## uncovered (110) surface of SnO2 with the rutile structure, ordered monolayer of the carboxylic acid C7HF5O2 (R-COOH → RCOO* + H*, R = pentafluorophenyl, H* on a surface anion), 1.86 molecules/nm², 2 per cell
r2SCAN+rVV10 on rev-vdW-DF2 geometries results
remark: this kind of calculation missed its lab check; sensitive to the slab's thickness; such changes were mostly too negative
change in work function after coating, taken as the vacuum-level step with band bending neglected: -1.13 eV

## unmodified aluminum (111), ordered monolayer of the phosphonic acid C10H6F17O3P (R-PO(OH)2 → RPO3H* + ½ H2, R = 1H,1H,2H,2H-perfluorodecyl), 2.9 molecules/nm², 1 per cell
rev-vdW-DF2 results
remark: this kind of calculation missed its lab check; such changes were mostly too negative; a thicker slab binds a little more weakly
ΔWF upon coating: -0.09 eV

## bare monoclinic ZrO2(001), ordered monolayer of the amine C8H19N (R-NH2 → RNH2*, R = octyl), 3.73 molecules per nm², 1 per cell
r2SCAN+rVV10 on rev-vdW-DF2 geometries results
remark: this kind of calculation missed its lab check; such changes were mostly too negative; the surface may rebuild to a lower form
change in work function after coating, taken as the vacuum-level step with band bending neglected: -2.35 eV

## bare Rh(111), ordered monolayer of the thiol C2H6S (R-SH → RS* + ½ H2, R = ethyl), 4.6 molecules per nm², 2 per cell
rev-vdW-DF2 results
remark: this kind of calculation missed its lab check; such changes were mostly too negative
ΔWF upon coating: -1.76 eV